DFT results

Ba2 Fe1 N2 [No. 12] was studied in r2SCAN meta-GGA, where its V/N equals 21.1 Å³ per atom.